Simulation summary

formula	symmetry	system	functional	remark	average volume per atom [Å^3/atom]
Ba1 F6 W1	Fm-3m	-	r2SCAN	-	23.6
ordered Mg0.5Zn0.5O	P-4m2	-	PBEsol	-	11.8
ordered Sr0.25Ca0.75AuSb	Fmm2	-	PBEsol	-	26.0
Au1 Ga1 La1 Zn2	I-4m2	-	HSE06	-	20.5
AuAg2Sn	P4/mmm	-	PBEsol	-	18.2
Al3 W1	Pmm2	-	r2SCAN	-	15.2
tetragonal BaWO4	-	under an applied pressure of 4.5 GPa	WC	-	15.6
Ga2 In1 N3	P3m1	(0001) plane strained biaxially by -1.2%	PBEsol+D3(BJ)	-	12.5
RbKLiBi	P21/m	-	HSE06	-	39.5
Ga3 P1 Sb2	I-4m2	under an applied pressure of 0.5 GPa	r2SCAN	-	25.6
Al3 As1 In1 N3	R3m	(0001) plane strained biaxially by +0.75%	LDA	-	14.0
S5 Sn3 Te1	P31m	-	vdW-DF-C09	doubtful: it relaxed to a cell whose proportions differ from the given one's by over 8%	24.0